Computed values

[SCAN] MgGa3 [P63/mmc] (remark: doubtful): density of states within about 0.4 eV of the Fermi energy = 0.385 states/eV per atom
[optB86b-vdW] TaWN2 [Pmm2]: density of states within about 0.4 eV of the Fermi energy = 0.397 states/eV per atom
[r²SCAN] Sn4C3Ge [R3m]: density of states within about 0.4 eV of the Fermi energy = 0.130 states/eV per atom
[PBE+D3(BJ)] MoReS3Te [P3m1], neutral Re self-interstitial, 24-atom simulation cell: density of states within about 0.4 eV of the Fermi energy = 0.253 states/eV per atom
[WC] ζ-Fe2N-type ditungsten carbide: density of states within about 0.4 eV of the Fermi energy = 0.471 states/eV per atom
[optB86b-vdW] A15 niobium-germanium, As-on-Ge substitution, substituted fraction x = 1/8 (remark: doubtful): density of states within about 0.4 eV of the Fermi energy = 0.984 states/eV per atom
[GGA-PBEsol] Ti2SnCN2 [P3m1]: density of states within about 0.4 eV of the Fermi energy = 0.254 states/eV per atom
[GGA-PBE] AgTaS3 [Cmcm], P-on-S substitution (4-fold site), 16.7% P-doped (remark: doubtful): density of states within about 0.4 eV of the Fermi energy = 0.250 states/eV per atom
[rev-vdW-DF2] B1 vanadium carbide: density of states within about 0.4 eV of the Fermi energy = 0.556 states/eV per atom
[GGA-PBEsol] C15 HfNi2 [Fd-3m], Zr-on-Hf substitution, substituted fraction x = 1/8: density of states within about 0.4 eV of the Fermi energy = 0.782 states/eV per atom
[AM05] TiReSi [P-62m], neutral Si vacancy (6-fold site), 27-atom cell: density of states within about 0.4 eV of the Fermi energy = 0.582 states/eV per atom
[GGA-PBEsol] HfTeH2 [P4/mmm]: density of states within about 0.4 eV of the Fermi energy = 0.370 states/eV per atom
[GGA-PBEsol] Ti3B2Si [P63/mmc]: density of states within about 0.4 eV of the Fermi energy = 0.565 states/eV per atom
[rVV10] ScVBr6 [P-31m] (remark: doubtful): density of states within about 0.4 eV of the Fermi energy = 0.420 states/eV per atom, spin polarisation in the vicinity of the Fermi level = 99.75 %
[optB88-vdW] four-layer hexagonal barium ruthenate, Sb-on-Ru substitution, substituted fraction x = 1/8: density of states within about 0.4 eV of the Fermi energy = 0.545 states/eV per atom
[optB88-vdW] Ti2GeSi3 [C2]: density of states within about 0.4 eV of the Fermi energy = 0.356 states/eV per atom